Computed values

## amorphous InGaZnO4 (cooled at 3 K/ps), Ga atom (bonded to 4 O; 3.24 Å from the defect) at an O vacancy (charge 0; the missing O was bonded to 1 In, 1 Ga and 2 Zn; nearest metals Zn at 1.4 Å, Zn at 1.7 Å, In at 2.3 Å, Ga at 2.7 Å and Ga at 3.1 Å)
LAK on r²SCAN geometries results
remark: such values missed their lab check; a learned potential made the glass; includes a lasting rearrangement of the glass
⁷¹Ga quadrupole coupling C_Q (eQV_zz/h): 3.6 MHz